Computed values

Q: What does r2SCAN+rVV10 give for Tl5At3Br2 [C2/m]?
A: The formation energy from the elements is -0.70 eV atom⁻¹.

Task: estimate the r2SCAN+U result for CaCo4O8 [C2/m].
Answer: bulk modulus K 106 GPa

Q: What does r²SCAN give for Li4PbTiO6 [C2]?
A: The electron DOS mass mde is 1.7 m_e, the effective density of states in the conduction band at 300 K is 5.5e+19 cm^-3, the energy separation to the next conduction band is 1.21 eV, the effective mass of holes is 2.1 m_e, the mh* (DOS) is 4.1 m_e and the Nv at 300 K is 2.1e+20 cm^-3.

Q: What does r2SCAN+rVV10 shifted to the HSE06 gap give for K2NaHTe [P4/mmm]?
A: The theoretical onset energy in excess of the band gap Eg is 0.99 eV, the lowest photon energy with direct absorption coefficient α_dir ≥ 10 μm⁻¹ is 3.79 eV, the α_dir(589 nm) is 0.00 per μm and the η_max of an ideal 0.5 μm thick solar cell (direct transitions only) is 1.0 %.